Within rev-vdW-DF2, the decomposition of the ZnF adsorbate to Zn and F adatoms on rhodium (111) (remark: this method missed its lab check) is found to have a forward barrier Ea,fwd, referenced to the adsorbed reactant of 0.68 eV.

the reaction Ni(acac)* → Ni(CH3C(O)CHC(CH2)O)* + H* on Ni(111) (acac: acetylacetonate) was studied in rev-vdW-DF2 (remark: this method missed its lab check), where its forward barrier Ea,fwd, referenced to the adsorbed reactant equals 0.46 eV.

Within optB88-vdW//rev-vdW-DF2, the elementary step Mo(HBr)(NH2)Br3* → Mo(NH2)Br3* + HBr* on the Mo/N termination of β-Mo2N(001) (remark: the same calculation in rev-vdW-DF2 missed its lab check) is found to have a forward barrier Ea,fwd, referenced to the adsorbed reactant of 0.21 eV.

CH3NH2(ads) → CH3NH(ads) + H(ads) on TiSi(210) (Si termination, b < c < a setting) was studied in rev-vdW-DF2 (remark: this method missed its lab check), where its forward barrier Ea,fwd, referenced to the adsorbed reactant equals 1.19 eV and its TS energy vs. gas-phase reactant equals -0.19 eV.

the reaction Si2H6* → SiH3SiH2* + H* on Mo(110) precovered with 10.7 Si per nm² (1.12 nm² cell) was studied in optB88-vdW//rev-vdW-DF2 (remark: the same calculation in rev-vdW-DF2 missed its lab check on clean surfaces' barriers), where its forward barrier Ea,fwd, referenced to the adsorbed reactant equals 0.24 eV, its activation energy of the reverse reaction from the separately adsorbed products equals 1.28 eV and its TS energy vs. gas-phase reactant equals -0.23 eV.

Within optB88-vdW//rev-vdW-DF2, the reaction Ru(EtCp)(dmpd)* → Ru(cyclo[C(CHCH3)CHCHCHCH])(dmpd)* + H* on Ru(0001) precovered with 0.6 dmpd per nm² (1.59 nm² cell, dmpd: 2,4-dimethylpentadienyl) (remark: the same calculation in rev-vdW-DF2 missed its lab check on clean surfaces' barriers) is found to have a forward barrier Ea,fwd, referenced to the adsorbed reactant of 0.48 eV.

Within rev-vdW-DF2, surface decomposition of MoO2Cl* to MoOCl* + O* on the Si termination of tetragonal-phase MoSi2(112) (remark: this method missed its lab check; the surface itself rearranges; the saddle has no imaginary mode on a rigid slab) is found to have a forward barrier Ea,fwd, referenced to the adsorbed reactant of 0.87 eV.

decomposition of adsorbed COH to adsorbed OH and adsorbed atomic carbon on Ni/Si-terminated NiSi(111) was studied in optB88-vdW//rev-vdW-DF2 (remark: the same calculation in rev-vdW-DF2 missed its lab check), where its forward barrier Ea,fwd, referenced to the adsorbed reactant equals 0.26 eV.

Within optB88-vdW//rev-vdW-DF2, CH3CH(CH3)NCCH3* → CH3C(CH3)NCCH3* + H* on the Al-terminated θ-CuAl2(001) surface (remark: the same calculation in rev-vdW-DF2 missed its lab check) is found to have a forward barrier Ea,fwd, referenced to the adsorbed reactant of 0.83 eV.

Within rev-vdW-DF2, the elementary step Ti(CH3)Cl* → TiCl* + CH3* over the Si termination of C49-TiSi2(021) indexed with a < c < b (remark: this method missed its lab check; the barrier may be too low, as DFT didn't follow the whole path) is found to have a forward barrier Ea,fwd, referenced to the adsorbed reactant of 0.10 eV.

Within optB88-vdW//rev-vdW-DF2, the reaction Ni(tmeda)* → Ni(CH3N(CH3)CH2CHN(CH3)CH3)* + H* on Si-terminated NiSi2(111) (tmeda: tetramethylethylenediamine) (remark: the same calculation in rev-vdW-DF2 missed its lab check) is found to have a forward barrier Ea,fwd, referenced to the adsorbed reactant of 1.39 eV.

Within RPBE//rev-vdW-DF2, the reaction CH2CHCH2* → CH2CHCH* + H* on Ir(211) is found to have a forward barrier Ea,fwd, referenced to the adsorbed reactant of 0.72 eV.

the reaction CH3C(C)C(CH2)CH2* → CH2CCH2* + CH3CC* on Al-terminated RuAl(100) was studied in rev-vdW-DF2 (remark: this method missed its lab check), where its forward barrier Ea,fwd, referenced to the adsorbed reactant equals 1.67 eV.

the reaction C2* → 2 C* on W(110) was studied in optB88-vdW//rev-vdW-DF2 (remark: the same calculation in rev-vdW-DF2 missed its lab check), where its forward barrier Ea,fwd, referenced to the adsorbed reactant equals 1.89 eV.

the elementary step CNH2* → CNH* + H* on the Si-terminated (011) surface of IrSi (axes b < a < c) was studied in optB88-vdW//rev-vdW-DF2 (remark: the same calculation in rev-vdW-DF2 missed its lab check), where its forward barrier Ea,fwd, referenced to the adsorbed reactant equals 1.24 eV.

the reaction Al(CH3CH(CH2)CH3)2(CH3)* → Al(CH3CH(CH2)CH3)(CH3)* + CH3CH(CH2)CH3* on Al-terminated γ-TiAl(110) was studied in rev-vdW-DF2 (remark: this method missed its lab check), where its forward barrier Ea,fwd, referenced to the adsorbed reactant equals 0.13 eV and its TS energy vs. gas-phase reactant equals -1.08 eV.